First-principles data

r2SCAN predicts that Ba2Ag3Ga5 (Ibam) has an avg. Bader vol. (Ba) of 26.5 Å3, an avg. Bader vol. (Ag) of 24.1 Å3 and an avg. Bader vol. (Ga) of 21.2 Å3.
r2SCAN predicts that tetragonal LaMnPdGe2 (lanthanum manganese palladium germanide) (I-4m2) has a K0 of 100 GPa.